{"compound": "Ta2P", "space_group": "Pnma", "method": "DFT (PBEsol)", "mean atomic volume [Å³ per atom]": 15.5}
{"compound": "Sc2RuAu", "space_group": "Fm-3m", "method": "optB86b-vdW", "DOS within ~0.2 eV of E_F [states/eV per atom]": 0.569, "mean carrier speed at the Fermi energy [10⁵ m/s]": 5.734, "modulus of rigidity (Hill average) [GPa]": 34.10, "modulus of elasticity (Hill average) [GPa]": 94.40, "elastic stiffness constant C11 [GPa]": 158.1, "elastic stiffness constant C12 [GPa]": 124.6}
{"compound": "Ba4TaNbO9", "space_group": "P3c1", "method": "r2SCAN meta-GGA", "directional harmonic mean hole mass ⟨1/m_h*⟩⁻¹ [m₀]": 3.159}
{"compound": "Ca4Au4AsPBi2", "space_group": "P3m1", "method": "r2SCAN meta-GGA", "calculated band gap [eV]": 0.00}
{"compound": "trigonal InB5PSb5", "space_group": "P3m1, trigonal", "method": "r2SCAN meta-GGA", "DOS within ~0.4 eV of E_F [states/eV per atom]": 0.199, "elastic stiffness constant C11 [GPa]": 165.7, "elastic stiffness constant C12 [GPa]": 44.74, "elastic stiffness constant C13 [GPa]": 12.38, "elastic stiffness constant C33 [GPa]": 67.31, "elastic stiffness constant C44 [GPa]": -0.48}
{"compound": "rocksaline MoMgN2", "system": "uniaxial strain ∥ [11-20]: +1%, transverse dimensions constant", "method": "r2SCAN meta-GGA", "calculated smallest valence-to-conduction band gap at the same k-point [eV]": 1.696}
{"compound": "ZnCdTaN3", "space_group": "Cm", "method": "SevenNet-0+D3(BJ) (machine-learned potential)", "mean atomic volume [Å³ per atom]": 14.1}
{"compound": "C8H10N2O6", "space_group": "P1", "system": "+2.4% uniaxial strain along [100]", "method": "HSE06+D3(BJ)", "calculated smallest valence-to-conduction band gap at the same k-point [eV]": 4.535}
{"compound": "Pt3Al", "space_group": "Pm-3m", "system": "-2% biaxial strain in the (111) plane", "method": "AM05", "DOS within ~0.2 eV of E_F [states/eV per atom]": 0.655, "mean carrier speed at the Fermi energy [10⁵ m/s]": 3.907}
{"compound": "In3Ga5N5As3", "space_group": "Pmm2", "method": "HSE06 hybrid DFT", "DOS within ~0.4 eV of E_F [states/eV per atom]": 0.047}
{"compound": "tetragonal PdTa", "space_group": "P4/nmm, tetragonal", "system": "uniaxially strained by -2% along [100]", "method": "HSE06 hybrid DFT", "calculated band gap [eV]": 0.00}
{"compound": "triclinic C14H16Cl2N2O6", "space_group": "P-1, triclinic", "method": "DFT-LDA", "calculated band gap [eV]": 1.38}
{"compound": "triclinic C14H10N4O4", "space_group": "P-1, triclinic", "system": "at 0.5 gigapascals", "method": "r2SCAN+D3(BJ)", "calculated smallest valence-to-conduction band gap at the same k-point [eV]": 2.834}
{"compound": "cubic SnCo4U", "space_group": "F-43m, cubic", "method": "HISS", "calculated band gap [eV]": 0.00}
{"compound": "monoclinic Ga2IrSr2", "space_group": "C2/m, monoclinic", "method": "r2SCAN meta-GGA", "mean atomic volume [Å³ per atom]": 25.6}
{"compound": "hexagonal GaPt2La", "space_group": "P6_3/mmc, hexagonal", "method": "SevenNet-0 (machine-learned potential)", "K_0 [GPa]": 92}